At the r²SCAN shifted to the HSE06 gap level, CsRb2CdH5 (No. 140) shows a threshold energy for direct absorption of 1 per micrometer of 3.93 eV, a theoretical onset energy in excess of the band gap E_g of 0.14 eV, a threshold energy for direct absorption of 10 per micrometer of 5.01 eV, an optical absorption coefficient for vertical transitions at a wavelength of 589 nm of 0.00 per μm and a photovoltaic efficiency limit of a 0.5 μm film from direct optical transitions of 0.1 %.